DFT results

c-boron nitride
functional: r2SCAN+rVV10
shear modulus: 405 GPa
modulus of elasticity in tension: 905 GPa
measured: shear modulus 405 GPa (cubic, polycrystal, 298 K, binderless sintered, grain size 2-12 um), Young's modulus 847 GPa (cubic)

WV8Ge [R-3m, No. 166]
functional: r2SCAN meta-GGA
shear modulus: 64 GPa
modulus of elasticity in tension: 169 GPa